Crystal, System, Functional, Remark, ΔG° at 25 °C [kJ mol⁻¹]
"aqueous conversion of [Co(HPO4)(H2O)5]⁺ (octahedral, singlet, ligand bound by 1 phosphoryl O, protonated at phosphoryl O) to [Co(H2PO4)(OH)(H2O)4]⁺ (octahedral, quintet, ligand bound by 1 phosphoryl O, protonated at phosphoryl O ×2)", "balanced by liquid water; ligand, in any protonation state: phosphate", ωB97M-V/SMD//B3LYP-D4 with no outer waters, not checked against measurements, 10.9
"aqueous conversion of [Zn(C5H7O2)(OH)(H2O)3] (octahedral, singlet, ligand bound by 2 carbonyl O) to [Zn(C5H7O2)(OH)(H2O)] (tetrahedral, singlet, ligand bound by 2 carbonyl O)", "balanced by liquid water; ligand, in any protonation state: acetylacetonate", r2SCAN-D4/SMD//B3LYP-D4 with no outer waters, not checked against measurements, -9.6
"aqueous conversion of [NbO(C2H6O7P2)(OH)(H2O)2] (distorted octahedral, singlet, ligand bound by 2 phosphoryl O, protonated at alcohol O and phosphoryl O ×2) to [NbO(C2H6O7P2)(OH)(H2O)] (octahedral, singlet, ligand bound by 1 alcohol OH and 2 phosphoryl O, protonated at coordinated alcohol O and phosphoryl O ×2)", "balanced by liquid water; ligand, in any protonation state: 1-hydroxyethane-1,1-diphosphonate", r2SCAN-D4/SMD//B3LYP-D4 with no outer waters, not checked against measurements, 9.8
"aqueous conversion of [MoCl2(OH)3(H2O)]⁻ (octahedral, triplet) to [MoCl2(OH)3]⁻ (trigonal bipyramidal, triplet)", stoichiometry completed with H₂O(l), ωB97M-V/SMD//B3LYP-D4 with 12 explicit outer waters and a learned potential's vibrations, not checked against measurements; unsure by about 10 kJ/mol, 15.0
"aqueous conversion of [Au(C2H5NO2)(OH)(H2O)2]²⁺ (square planar, singlet, ligand bound by 1 amine N, protonated at carboxyl O) to [Au(C2H4NO2)(H2O)2]²⁺ (square planar, singlet, ligand bound by 1 amine N and 1 carboxyl O)", "balanced by liquid water; ligand, in any protonation state: glycinate", ωB97M-V/SMD//B3LYP-D4 with 12 explicit outer waters and a learned potential's vibrations, not checked against measurements; unsure by about 10 kJ/mol; a structure keeps a stray imaginary mode, 7.0
"the aqueous conversion of [TiO(H3SiO4)(OH)2]⁻ (tetrahedral, singlet, ligand bound by 1 O, protonated at O ×3) to [Ti(H3SiO4)(OH)4]⁻ (trigonal bipyramidal, singlet, ligand bound by 1 O, protonated at O ×3)", "balanced by liquid water; ligand, in any protonation state: silicate", LC-ωPBE-D3(BJ)/SMD//B3LYP-D4 with no outer waters, not checked against measurements, 24.4
"the aqueous conversion of [BiF2(OH)(H2O)2] (distorted square pyramidal, singlet) to [BiF2(OH)] (trigonal pyramidal, singlet)", balanced by liquid water, ωB97M-V/SMD//B3LYP-D4 with no outer waters, not checked against measurements, -7.8
"the aqueous conversion of [Zn(C4H4O5)(H2O)5] (octahedral, singlet, ligand bound by 1 carboxyl O, protonated at alcohol O) to [Zn(C4H4O5)(H2O)3] (octahedral, singlet, ligand bound by 1 alcohol OH and 2 carboxyl O, protonated at coordinated alcohol O)", "balanced by liquid water; ligand, in any protonation state: L-malate", LC-ωPBE-D3(BJ)/SMD//B3LYP-D4 with no outer waters, not checked against measurements, -19.0
"aqueous conversion of [Fe(NO3)(H2O)5]⁺ (octahedral, quintet, ligand bound by 1 O) to [Fe(NO3)(H2O)4]⁺ (octahedral, quintet, ligand bound by 2 O)", "balanced by liquid water; ligand, in any protonation state: nitrate", PBE0-D3(BJ)/SMD//B3LYP-D4 with no outer waters, not checked against measurements, 7.4
"aqueous conversion of H2P2O7²⁻ (singlet, protonated at phosphoryl O ×2) to H2P2O7²⁻ (singlet, closed by a hydrogen bond from an acidic OH to another of its oxygens, protonated at phosphoryl O ×2)", "ligand, in any protonation state: pyrophosphate", ωB97M-V/SMD//B3LYP-D4 with 12 explicit outer waters and a learned potential's vibrations, not checked against measurements; unsure by about 10 kJ/mol, 14.0
"aqueous conversion of [RuO3(OH)(H2O)] (trigonal bipyramidal, doublet) to [RuO3(OH)] (tetrahedral, doublet)", stoichiometry completed with H₂O(l), ωB97M-V/SMD//B3LYP-D4 with no outer waters, not checked against measurements, -4.1
"aqueous conversion of [Ni(C2O4)(OH)(H2O)3]⁻ (octahedral, triplet, ligand bound by 2 carboxyl O) to [Ni(C2O4)(OH)(H2O)4]⁻ (octahedral, triplet, ligand bound by 1 carboxyl O)", "balanced by liquid water; ligand, in any protonation state: oxalate", PBE0-D3(BJ)/SMD//B3LYP-D4 with no outer waters, not checked against measurements, 34.5